Computed values

Mo<sub>2</sub>KF<sub>7</sub> (P2/m) by r2SCAN -> V/N 17.4 Å^3/atom
CrRu<sub>2</sub>Ge (Fm-3m), nonmagnetic calculation by r2SCAN -> V/N 13.0 Å^3/atom
CoLiBO<sub>3</sub> (Cc) by r2SCAN -> formation energy per atom -2.06 eV atom⁻¹
sulvanite VCu<sub>3</sub>S<sub>4</sub> (P-43m) by PBE -> ρ 3.83 g/cc, formation energy with respect to competing phases -165 meV per atom, energy of cohesion 4.14 eV atom⁻¹; vs experiment: density 3.86 g/cm³ (sulvanite)
MnBeF<sub>4</sub> (Cmcm) by PBE -> ρ 3.06 g/cc, formation energy with respect to competing phases 27 meV per atom, energy of cohesion 4.81 eV atom⁻¹
InCdI<sub>3</sub> (Cmcm) by r2SCAN -> formation energy per atom -0.63 eV atom⁻¹
K<sub>4</sub>Ta<sub>3</sub>O<sub>10</sub>H<sub>2</sub> (Amm2) by r2SCAN -> bulk modulus K 122 GPa
Ta3Sn (Pm-3n) by r2SCAN -> ρ 14.82 g/cc, formation energy with respect to competing phases -80 meV per atom, energy of cohesion 6.87 eV atom⁻¹, DOS at the Fermi level 1.21 per eV per atom
BiSbB<sub>2</sub>O<sub>6</sub> (P1) by r2SCAN -> V/N 13.2 Å^3/atom
CrFeSr<sub>2</sub>O<sub>5</sub> (Ima2) by r2SCAN+U -> net magnetization 0.00 μ_B/atom
VPdRb<sub>2</sub>Br<sub>6</sub> (P4/mmm) by r2SCAN -> ρ 4.58 g/cc, formation energy with respect to competing phases 84 meV per atom, energy of cohesion 3.11 eV atom⁻¹, DOS at the Fermi level 0.31 per eV per atom
KAlSi3O8 (P3), compare: structure by RPBE against the same structure -> RPBE energy relative to the lower-energy structure reported for its trial 17 meV per atom
Ca2PH (R-3m) by HSE06 -> calculated band-gap energy 1.82 eV
RhYTe (Pnma) by r2SCAN -> V/N 21.4 Å^3/atom
Al<sub>2</sub>IrLaSi (I4mm) by r2SCAN -> ρ 7.08 g/cc, formation energy with respect to competing phases 8 meV per atom, energy of cohesion 5.49 eV atom⁻¹, DOS at the Fermi level 0.44 per eV per atom
AlRuMn (P4mm) by r2SCAN -> net magnetization 0.02 μ_B/atom
Zn<sub>6</sub>Zr<sub>2</sub>Ca (P6/mmm) by PBE -> net magnetization 0.00 μ_B/atom
Hf3P2 (Pnma) by r2SCAN -> ρ 11.08 g/cc, formation energy with respect to competing phases -25 meV per atom, energy of cohesion 6.43 eV atom⁻¹, DOS at the Fermi level 0.42 per eV per atom; vs experiment: density 11.1 g/cm³ (X-ray)
Cs2AuH2 (P-3m1) by rev-vdW-DF2 -> calculated band-gap energy 0.00 eV
K<sub>3</sub>AgP<sub>2</sub>O<sub>8</sub> (C2/m) by r2SCAN -> net magnetization 0.00 μ_B/atom
Li2ThSe3 (C2/m) by rev-vdW-DF2 -> calculated band-gap energy 2.00 eV
LuIrB4 (Cmmm) by r2SCAN -> G-modulus 151 GPa, elastic modulus (E) 376 GPa
LaLiRb<sub>2</sub>H<sub>6</sub> (Fm-3m), nonmagnetic calculation by r2SCAN -> calculated minimum direct band gap 2.80 eV
PdTeS (P-1) by r2SCAN+rVV10 -> formation energy per atom -0.29 eV atom⁻¹